{"formula": "TaS2", "case": "S_Ta (q = 0) defect in a sheet, 36-atom supercell", "xc": "optB88-vdW", "density of electronic states g(E) within roughly 0.4 eV on either side of the Fermi level [states/eV per atom]": 0.422}
{"formula": "orthorhombic MnP(001) surface", "case": "11.7 Å thick", "xc": "DFT (PBE)", "total magnetic moment per atom [μB per atom]": 0.9}
{"formula": "CuZn", "case": "(110) film, about 8 Å thick", "xc": "DFT (PBE)", "density of electronic states g(E) within roughly 0.2 eV on either side of the Fermi level [states/eV per atom]": 0.365}
{"formula": "ZnMg3La4", "sg": "Im-3m", "case": "V_La (q = 0) defect, 32-atom supercell", "xc": "r2SCAN meta-GGA", "average nearest-neighbor outward relaxation at the defect site [Å]": -0.113, "maximum change in position of a host atom [Å]": 0.201}